Simulation summary

Crystal, System, Functional, Breaking tin–carbon bond distance [Å], Mayer bond order for the Sn-C bond being cleaved, r_Sn–Si (forming bond) [Å], Mayer bond order of the forming Sn-Si bond, r_Si–C (forming bond) [Å], Mayer bond order of the forming Si-C bond
the transition state of the gas-phase insertion Sn(CH3)4 + SiCl2 → Sn(SiCl2CH3)(CH3)3, singlet path, ωB97X-D3(BJ), 2.40, 0.48, 2.70, 0.47, 2.22, 0.65